Cs2ZnF5 (P4/mmm), -1% biaxial strain in the (001) plane
functional: r²SCAN
lattice strain Δd/d_0 of the (001) planes: 0.751 %

ZnFe₆Ge (#123), ε_biax = +1.6% in the (001) plane
functional: r²SCAN
lattice strain Δd/d_0 of the (001) planes: -2.531 %

GaAl2P3 (I-4m2), -1% biaxial strain in the (001) plane
functional: r²SCAN
lattice strain Δd/d_0 of the (001) planes: 0.939 %

Hf₃Si₂ (#127), ε_biax = -1% in the (001) plane
functional: r²SCAN
lattice strain Δd/d_0 of the (001) planes: 0.816 %

stannous oxide (#31), ε_biax = -1% in the (001) plane
functional: r2SCAN+rVV10
lattice strain Δd/d_0 of the (001) planes: 1.672 %

FeTi₄ (#87), ε_biax = +0.8% in the (001) plane
functional: r²SCAN
lattice strain Δd/d_0 of the (001) planes: -0.515 %

L10 PdMn, ε_biax = -0.5% in the (001) plane
functional: r²SCAN
lattice strain Δd/d_0 of the (001) planes: 0.668 %

Ga₂PN (#123), ε_biax = +2.4% in the (001) plane
functional: r²SCAN
lattice strain Δd/d_0 of the (001) planes: -1.413 %